Simulation summary

We ran r²SCAN on Zn3CdAl2P2N8 [P1] and found that its calculated smallest direct gap is 2.631 eV.

When Li$_2$Hg$_2$PSb [R3m] (lattice parameters set to Li$_2$Cd$_2$PSb values) is calculated with HSE06, the density of states within about 0.2 eV of the Fermi level is 0.034 states/eV per atom.

We ran HSE06 on WPt$_5$ [P$\bar{6}$2m] and found that its calculated band gap is 0.0 eV.

We ran WC on Co$_2$AgAl [Fmmm] and found that its density of states within about 0.4 eV of the Fermi level is 1.341 states/eV per atom, its spin polarisation near the Fermi level is -72.93 % and its largest spin moment on one atom is 1.195 μB.